FeB-type titanium monosilicide, under biaxial strain of +1% in the (001) plane, other dimensions fixed; GGA-PBEsol; D(E) averaged from about 0.2 eV below to about 0.2 eV above E<sub>F</sub>: 0.304 states/eV per atom; energy relative to the unstrained structure: 3.318 meV/atom; mean in-plane normal stress in the tension-positive convention: 3.590 GPa
omega-titanium, ε_[0001] = -0.75%, uniaxial; HSEsol; D(E) averaged from about 0.2 eV below to about 0.2 eV above E<sub>F</sub>: 0.427 states/eV per atom; mean magnitude of the group velocity on the Fermi surface: 2.171 10⁵ m/s; energy relative to the unstrained structure: 0.683 meV/atom; axial stress under uniaxial loading (tensile positive): -2.283 GPa
WCo (space group Pmma), +1.5% biaxial strain in the (001) plane; HSE; D(E) averaged from about 0.2 eV below to about 0.2 eV above E<sub>F</sub>: 0.632 states/eV per atom; mean magnitude of the group velocity on the Fermi surface: 5.010 10⁵ m/s; energy relative to the unstrained structure: 11.15 meV/atom; mean in-plane normal stress in the tension-positive convention: 8.895 GPa
Nb3CoAl3Ga2 (space group P-62m), on the lattice of Nb3CoAl3Si2; r²SCAN; D(E) averaged from about 0.2 eV below to about 0.2 eV above E<sub>F</sub>: 0.527 states/eV per atom; spin polarisation of the electronic states near the Fermi level: -18.85 %; maximum local spin moment: 0.876 μ_B